{"formula": "O vacancy with 2 added F atoms near the monoclinic HfO2(001)/amorphous SiO2 interface", "case": "0.7 Å into the monoclinic HfO2 from interface 1", "xc": "HISS", "remark": "one site in one model; includes a wider rearrangement of the stack; not checked against measurements", "E_b relative to 2 free F atoms (positive if bound), at fixed charge q = +2 [eV]": 6.16, "binding energy (positive if bound) relative to 2 free F atoms (Fermi level at the VBM of monoclinic HfO2) [eV]": 6.16}